Calculated properties

amorphous SiO2 with 4.1 OH per nm², reaction O-H* + HfCp2Me2 → O-Hf(C5H5)2Me* + CH4 (HfCp2Me2 = bis(cyclopentadienyl)dimethylhafnium) at a full inhibitor layer of acetic acid (bound by AcOH + OH* → C2H3O2* + H2O; 3.4 per nm²), 1.45 nm² cell, gas at 10 Pa | transition-state theory on optB88-vdW//r2SCAN+rVV10 (remark: not checked against measurements; a spectator ligand has slipped on or left its metal; one patch of a glass that a learned potential made; the slab has a lower form; with estimated vibrations) | lg(r_net / s⁻¹) per site, competing pathways excluded, T = 150 °C -9.5 | lg(r_net / s⁻¹) per site, competing pathways excluded, T = 250 °C -8.0 | lg(r_net / s⁻¹) per site, competing pathways excluded, T = 350 °C -7.0